First-principles data

[LDA] Na₂NbO₃F (space group I4mm): orientationally averaged effective hole mass (harmonic average) = 1.621 mₑ
[TM] bismuth tin selenide (Bi₂SnSe₅) (space group P1) (remark: doubtful): orientationally averaged effective hole mass (harmonic average) = 0.652 mₑ